DFT results

ZnO (wurtzite), Mg content 16.7% of cation sites, stress-free, one quasi-random Zn40Mg8O48 cell by r²SCAN+rVV10 => effective coordination of Zn atoms 4.0, average length of bonds to Zn 1.969 Å, effective coordination of Mg atoms 4.0, average length of bonds to Mg 1.959 Å, effective coordination of O atoms 4.0, average length of bonds to O 1.967 Å